Within r2SCAN+rVV10, TaHSe2 (R3m) is found to have a V/N of 17 A^3/atom. tetragonal lithium mercury indium telluride LiHg₂InTe₄ (No. 82) was studied in r2SCAN+rVV10, where its E_form equals -0.5 eV atom⁻¹. Within DFT (r2SCAN), rhombohedral CsRhGeSe₂S₂ (No. 146) is found to have a V/N of 30 A^3/atom. orthorhombic ordered Sn₀.₂₅Ge₀.₅Si₀.₂₅ (No. 33) was studied in DFT (r2SCAN), where its crystallographic density D_x equals 4.92 g/cm3, its formation energy with respect to competing phases equals 41 meV/atom and its cohesive energy of the solid equals 3.88 eV atom⁻¹. Within r2SCAN+U+rVV10, the (001) surface of monoclinic iron oxide Fe₆O₇ (No. 5) is found to have a surface energy per unit area of 0.3 J m⁻². Within r2SCAN+U, triclinic potassium molybdenum oxide K₇Mo₃O₁₃ (No. 2) (remark: the magnetic order is undecided) is found to have a total magnetic moment per atom of 0.0 μ_B/atom. The (111) surface of K2BiPaO6 (Fm-3m) was studied in DFT (r2SCAN), where its surface energy per unit area equals 1.2 J m⁻². Within DFT-PBEsol, tetragonal BaLaAlTiO₆ (No. 100) is found to have a V/N of 12 A^3/atom.